Calculations on SiO₂–P₂O₅–B₂O₃–Al₂O₃ glass (78 mol% SiO₂, 12.2 mol% P₂O₅, 5.5 mol% B₂O₃, 4.3 mol% Al₂O₃) with r²SCAN+rVV10 (remark: a learned potential made the glass) yield a density of 2.283 g/cm³, a Young's modulus of 63.032 GPa, a mean coordination of the cations of 3.950, a mean bond length of 1.596 Å and a formation energy of -2.777 eV/atom.
Calculations on Mo on Y's site in amorphous Y2O3 (mean over sites, Fermi level at the valence band's top, against bcc Mo and hcp Y) with DFT (r2SCAN) (remark: the same calculation in HSE06 failed its lab check; a learned potential made the glass) yield a formation energy (charge +3) of -0.33 eV, a formation energy (charge +2) of 1.15 eV, a formation energy (charge +1) of 3.23 eV, a formation energy (charge 0) of 5.76 eV and a formation energy (charge -1) of 9.28 eV.